Calculated properties

Formula; Case; Theory; Remark; Force on the incident particle [eV/Å]; Projectile–C nearest-neighbor distance [Å]; Projectile position along the inward surface normal, with the highest host atom as zero [Å]; Kinetic energy of the projectile [eV]
unsupported monolayer graphene; one impact of a neutral 15 eV Ar atom, incident along the normal, on a line that passes 1.10 Å from C at the top and 1.11 Å from C at the top, slab at 0 K, at the moment of the greatest force on the projectile; r²SCAN molecular dynamics; one trajectory, not a mean; 19.7; 2.00; -1.34; 2.74